With r²SCAN, we obtain for a Zn atom (bonded to 4 O; to 5 O without the defect; 2.29 Å from the defect) at an O vacancy holding one H (charge +1; as H on metal; the missing O was bonded to 1 In, 1 Ga and 2 Zn; nearest metals Zn at 2.1 Å, Ga at 2.1 Å, In at 2.1 Å, Zn at 2.3 Å and Zn at 3.3 Å) in a-InGaZnO4 (remark: such values missed their lab check; a learned potential made the glass) a ⁶⁷Zn NMR quadrupolar coupling parameter C_Q of 29.9 MHz and a quadrupole asymmetry parameter η of 0.42.